DFT results

β-Si3N4, Si–H complex (Si_N–H_i), lowest-energy configuration for each charge state / r2SCAN (remark: not checked against measurements) / minimum principal component of the elastic dipole tensor for q = 0 (positive = expansive): 12.6 eV / median of the three elastic dipole tensor eigenvalues for the defect with charge 0 (positive when the crystal tends to expand): 28.0 eV / maximum eigenvalue of the elastic dipole tensor P_ij for q = 0 (positive = expansive): 33.6 eV
monoclinic ZrO2, Cl–vacancy complex (Cl_O–V_O), in the lowest-energy configuration along its migration path / r2SCAN (remark: a rival form or path lies close; not checked against measurements) / algebraically smallest eigenvalue of P_ij, the elastic dipole tensor, in the +3 charge state with E_F at the valence-band edge (positive if the crystal expands): 7.6 eV / intermediate principal component of the defect elastic dipole in charge state +3, Fermi energy at the valence-band maximum, positive for a defect that expands the host: 11.3 eV / largest principal value of the elastic dipole tensor in charge state +3 with the Fermi level at the VBM (positive for lattice expansion): 17.0 eV
alpha-quartz SiO2 (P3_221, #154), substitutional Hg impurity at the Si site, lowest-energy configuration for each charge state / HSE06 (remark: the supercell may bias an open shell's anisotropy; not checked against measurements) / algebraically smallest eigenvalue of P_ij, the elastic dipole tensor, in the -1 charge state with E_F at the valence-band edge (positive if the crystal expands): 1.0 eV / intermediate principal component of the defect elastic dipole in charge state -1, Fermi energy at the valence-band maximum, positive for a defect that expands the host: 1.9 eV / largest principal value of the elastic dipole tensor in charge state -1 with the Fermi level at the VBM (positive for lattice expansion): 10.5 eV
diamond (C), N–vacancy complex (N_C–V_C), lowest-energy configuration for each charge state / r2SCAN / algebraically smallest eigenvalue of P_ij, the elastic dipole tensor, in the +1 charge state with E_F at the valence-band edge (positive if the crystal expands): -7.0 eV / intermediate principal component of the defect elastic dipole in charge state +1, Fermi energy at the valence-band maximum, positive for a defect that expands the host: -7.0 eV / largest principal value of the elastic dipole tensor in charge state +1 with the Fermi level at the VBM (positive for lattice expansion): 11.9 eV
MnP-type NiSi (Pnma), Nb on Ni's site / r2SCAN (remark: not checked against measurements) / P_min, lowest principal value of the elastic dipole tensor P_ij (P > 0 for expansion): 11.1 eV / middle principal value of the elastic dipole tensor P_ij (positive = expands the crystal): 11.9 eV / largest principal value of the elastic dipole tensor (positive for lattice expansion): 16.8 eV
ZnO, substitutional C impurity at the O site, lowest-energy configuration for each charge state / DD-r2SCAN (remark: not checked against measurements) / minimum principal component of the elastic dipole tensor for q = 0 (positive = expansive): 1.4 eV / median of the three elastic dipole tensor eigenvalues for the defect with charge 0 (positive when the crystal tends to expand): 2.2 eV / maximum eigenvalue of the elastic dipole tensor P_ij for q = 0 (positive = expansive): 6.1 eV
4H-SiC (P6_3mc, #186), substitutional Os impurity at the Si site, lowest-energy configuration for each charge state / r2SCAN (remark: not checked against measurements) / algebraically smallest eigenvalue of P_ij, the elastic dipole tensor, in the +1 charge state with E_F at the valence-band edge (positive if the crystal expands): 4.1 eV / intermediate principal component of the defect elastic dipole in charge state +1, Fermi energy at the valence-band maximum, positive for a defect that expands the host: 9.6 eV / largest principal value of the elastic dipole tensor in charge state +1 with the Fermi level at the VBM (positive for lattice expansion): 11.0 eV
GaN, K interstitial defect, in the lowest-energy configuration along its migration path / PBEsol (remark: not checked against measurements) / algebraically smallest eigenvalue of P_ij, the elastic dipole tensor, in the +1 charge state with E_F at the valence-band edge (positive if the crystal expands): 22.6 eV / intermediate principal component of the defect elastic dipole in charge state +1, Fermi energy at the valence-band maximum, positive for a defect that expands the host: 24.3 eV / largest principal value of the elastic dipole tensor in charge state +1 with the Fermi level at the VBM (positive for lattice expansion): 32.9 eV
ordered Hf0.5Zr0.5O2 (Pc, #7), vacancy–H complex (V_Hf–H_i), ordered phase of the alloy, minimum-energy defect configuration at each q / DD-r2SCAN (remark: not checked against measurements) / algebraically smallest eigenvalue of P_ij, the elastic dipole tensor, in the -1 charge state with E_F at the valence-band edge (positive if the crystal expands): -2.1 eV / intermediate principal component of the defect elastic dipole in charge state -1, Fermi energy at the valence-band maximum, positive for a defect that expands the host: 8.1 eV / largest principal value of the elastic dipole tensor in charge state -1 with the Fermi level at the VBM (positive for lattice expansion): 14.8 eV
bixbyite In2O3, N interstitial defect, in the lowest-energy configuration along its migration path / r2SCAN (remark: a rival form or path lies close; not checked against measurements) / algebraically smallest eigenvalue of P_ij, the elastic dipole tensor, in the +3 charge state with E_F at the valence-band edge (positive if the crystal expands): 16.2 eV / intermediate principal component of the defect elastic dipole in charge state +3, Fermi energy at the valence-band maximum, positive for a defect that expands the host: 18.5 eV / largest principal value of the elastic dipole tensor in charge state +3 with the Fermi level at the VBM (positive for lattice expansion): 20.7 eV
wurtzite AlN (P63mc), Ag on Al's site, in its lowest form at each charge / r2SCAN (remark: not checked against measurements) / algebraically smallest eigenvalue of P_ij, the elastic dipole tensor, in the -2 charge state with E_F at the valence-band edge (positive if the crystal expands): 2.6 eV / intermediate principal component of the defect elastic dipole in charge state -2, Fermi energy at the valence-band maximum, positive for a defect that expands the host: 22.0 eV / largest principal value of the elastic dipole tensor in charge state -2 with the Fermi level at the VBM (positive for lattice expansion): 22.0 eV
Ag (Fm-3m), Pd on Ag's site next to a vacancy of Ag, in the lowest form on its migration path / r2SCAN (remark: a rival form or path lies close; the same calculation in PBEsol missed its lab check) / P_min, lowest principal value of the elastic dipole tensor P_ij (P > 0 for expansion): -5.6 eV / middle principal value of the elastic dipole tensor P_ij (positive = expands the crystal): -5.5 eV / largest principal value of the elastic dipole tensor (positive for lattice expansion): -5.5 eV
polar orthorhombic HfO2 (Pca2_1, #29), O–O complex (O_i–O_i), lowest-energy configuration for each charge state / HSE06 (remark: not checked against measurements) / algebraically smallest eigenvalue of P_ij, the elastic dipole tensor, in the -2 charge state with E_F at the valence-band edge (positive if the crystal expands): 6.1 eV / intermediate principal component of the defect elastic dipole in charge state -2, Fermi energy at the valence-band maximum, positive for a defect that expands the host: 20.2 eV / largest principal value of the elastic dipole tensor in charge state -2 with the Fermi level at the VBM (positive for lattice expansion): 33.4 eV
monoclinic Ga2O3, substitutional Nb impurity at the Ga site, lowest-energy configuration for each charge state / r2SCAN (remark: not checked against measurements) / algebraically smallest eigenvalue of P_ij, the elastic dipole tensor, in the +2 charge state with E_F at the valence-band edge (positive if the crystal expands): 4.3 eV / intermediate principal component of the defect elastic dipole in charge state +2, Fermi energy at the valence-band maximum, positive for a defect that expands the host: 8.2 eV / largest principal value of the elastic dipole tensor in charge state +2 with the Fermi level at the VBM (positive for lattice expansion): 8.2 eV
CuAu-I ordered In0.5Ga0.5As, As-on-Ga antisite, ordered phase of the alloy, minimum-energy defect configuration at each q / HSE06 (remark: not checked against measurements) / algebraically smallest eigenvalue of P_ij, the elastic dipole tensor, in the +1 charge state with E_F at the valence-band edge (positive if the crystal expands): 1.7 eV / intermediate principal component of the defect elastic dipole in charge state +1, Fermi energy at the valence-band maximum, positive for a defect that expands the host: 4.7 eV / largest principal value of the elastic dipole tensor in charge state +1 with the Fermi level at the VBM (positive for lattice expansion): 4.7 eV
zircon-type HfSiO4, substitutional Y impurity at the Hf site, lowest-energy configuration for each charge state / HSEsol (remark: not checked against measurements) / algebraically smallest eigenvalue of P_ij, the elastic dipole tensor, in the -1 charge state with E_F at the valence-band edge (positive if the crystal expands): 13.1 eV / intermediate principal component of the defect elastic dipole in charge state -1, Fermi energy at the valence-band maximum, positive for a defect that expands the host: 13.1 eV / largest principal value of the elastic dipole tensor in charge state -1 with the Fermi level at the VBM (positive for lattice expansion): 13.5 eV
MgO, vacancy–vacancy complex (V_Mg–V_O), lowest-energy configuration for each charge state / DD-r2SCAN (remark: not checked against measurements) / algebraically smallest eigenvalue of P_ij, the elastic dipole tensor, in the -2 charge state with E_F at the valence-band edge (positive if the crystal expands): 5.9 eV / intermediate principal component of the defect elastic dipole in charge state -2, Fermi energy at the valence-band maximum, positive for a defect that expands the host: 7.5 eV / largest principal value of the elastic dipole tensor in charge state -2 with the Fermi level at the VBM (positive for lattice expansion): 7.5 eV
α-Al2O3, substitutional Mo impurity at the Al site, lowest-energy configuration for each charge state / r2SCAN (remark: the supercell may bias an open shell's anisotropy; not checked against measurements) / algebraically smallest eigenvalue of P_ij, the elastic dipole tensor, in the -1 charge state with E_F at the valence-band edge (positive if the crystal expands): 7.9 eV / intermediate principal component of the defect elastic dipole in charge state -1, Fermi energy at the valence-band maximum, positive for a defect that expands the host: 22.9 eV / largest principal value of the elastic dipole tensor in charge state -1 with the Fermi level at the VBM (positive for lattice expansion): 22.9 eV
InGaZnO4 (P2/m), Sn on In's site, with its cations ordered, in its lowest form at each charge / r2SCAN (remark: not checked against measurements) / algebraically smallest eigenvalue of P_ij, the elastic dipole tensor, in the +1 charge state with E_F at the valence-band edge (positive if the crystal expands): -3.3 eV / intermediate principal component of the defect elastic dipole in charge state +1, Fermi energy at the valence-band maximum, positive for a defect that expands the host: -1.7 eV / largest principal value of the elastic dipole tensor in charge state +1 with the Fermi level at the VBM (positive for lattice expansion): 4.5 eV
Si, vacancy–Cl complex (V_Si–Cl_i), lowest-energy configuration for each charge state / r2SCAN (remark: the spin is unsure) / minimum principal component of the elastic dipole tensor for q = 0 (positive = expansive): 5.4 eV / median of the three elastic dipole tensor eigenvalues for the defect with charge 0 (positive when the crystal tends to expand): 6.0 eV / maximum eigenvalue of the elastic dipole tensor P_ij for q = 0 (positive = expansive): 10.0 eV
alpha-Co, monovacancy, in the lowest-energy configuration along its migration path / RPBE (remark: this method missed its lab check) / P_min, lowest principal value of the elastic dipole tensor P_ij (P > 0 for expansion): -4.1 eV / middle principal value of the elastic dipole tensor P_ij (positive = expands the crystal): -4.1 eV / largest principal value of the elastic dipole tensor (positive for lattice expansion): -3.1 eV
A-type La2O3, substitutional Ti impurity at the La site, lowest-energy configuration for each charge state / DD-r2SCAN (remark: the supercell may bias an open shell's anisotropy; not checked against measurements) / algebraically smallest eigenvalue of P_ij, the elastic dipole tensor, in the +2 charge state with E_F at the valence-band edge (positive if the crystal expands): -6.3 eV / intermediate principal component of the defect elastic dipole in charge state +2, Fermi energy at the valence-band maximum, positive for a defect that expands the host: -4.6 eV / largest principal value of the elastic dipole tensor in charge state +2 with the Fermi level at the VBM (positive for lattice expansion): 4.9 eV
GaAs, vacancy–vacancy complex (V_As–V_Ga), lowest-energy configuration for each charge state / DD-r2SCAN / minimum principal component of the elastic dipole tensor for q = 0 (positive = expansive): -2.7 eV / median of the three elastic dipole tensor eigenvalues for the defect with charge 0 (positive when the crystal tends to expand): 1.8 eV / maximum eigenvalue of the elastic dipole tensor P_ij for q = 0 (positive = expansive): 1.8 eV
Ir, Mn–vacancy complex (Mn_Ir–V_Ir), in the lowest-energy configuration along its migration path / PBEsol (remark: a rival form or path lies close; this method missed its lab check) / P_min, lowest principal value of the elastic dipole tensor P_ij (P > 0 for expansion): -17.8 eV / middle principal value of the elastic dipole tensor P_ij (positive = expands the crystal): -17.5 eV / largest principal value of the elastic dipole tensor (positive for lattice expansion): -16.6 eV